TiSi2 (space group Cmcm), In migration by the interstitial mechanism, axes a < c < b by r2SCAN => local magnetic moment on In in the most stable configuration 0 Bohr magnetons, ΔV$_{rel}$ (ground state) 30.3 Å³, d$_{min}$(In-Si) in the lowest-energy configuration 2.55 Å, d$_{min}$(In-Ti) in the lowest-energy configuration 2.75 Å